Calculated properties

ZnBeTe2 in P-4m2; DFT-HSE06; computed band gap Eg 2.56 eV
Ce3Au2Sb3(10-12) surface in P63/mmc; DFT-r2SCAN; electron work function 3.78 eV
BiSc5Te4 in Immm; DFT-r2SCAN; cell volume per atom 25.8 Å³/atom
Sr2Pt7ZnP3 in I-4m2, neutral V(Zn) center; DFT-r2SCAN; ΔM_tot per vacancy 0.00 μB
Zr4O(11-26) surface in R-3; DFT-PBEsol; electron work function 3.75 eV
Sr2Ni9Ga(0 1 0) surface in Cmmm; DFT-r2SCAN; surface formation energy 1.38 J/m2
Tl2Pb2Se3 in C2/m; r2SCAN+rVV10; computed band gap Eg 0.49 eV
Zr3O in R32, P(i) center; DFT-r2SCAN; binding energy of an extra phosphorus atom to the host lattice 1.80 eV; volume change on inserting one P atom 15.9 Å3; Δμ_tot of the cell upon incorporation of a single P atom 0.00 μB
InS2 in C2/m; r2SCAN+rVV10; energy cost of exfoliation per unit area (ΔE_exf) 17.0 meV Å⁻²; exfoliation energy E_exf (dispersion term omitted) 2.83 meV Å⁻²
Sr2TaN3 in C2/c, neutral V(Ta) center, Ta-rich growth conditions; r2SCANh; defect formation energy 7.24 eV
YInS3 in P212121; DFT-r2SCAN; density 4.51 g/cc; formation energy with respect to competing phases 52 meV/atom; cohesive energy Ec 4.60 eV/atom
Zn5In2Te8 in I-4m2; r2SCAN+rVV10; formation energy from the elements -0.49 eV/atom